Simulation summary

amorphous form of InGaZnO4, O atom (neighbours Ga at 1.90 Å (which has 4 O), In at 2.12 Å (5 O), In at 2.30 Å (5 O), In at 2.59 Å (6 O); 3.93 Å from the defect) at an O vacancy (charge +2; the missing O was bonded to 1 In, 1 Ga and 1 Zn; nearest metals In at 2.2 Å, Ga at 2.4 Å, Zn at 2.7 Å, Zn at 2.8 Å and In at 3.2 Å) / LAK on r2SCAN geometries (remark: such values missed their lab check; a learned potential made the glass; the sign means little, as η is near 1) / ¹⁷O quadrupole coupling constant (C_Q): 3.41 MHz / electric field gradient asymmetry parameter: 0.92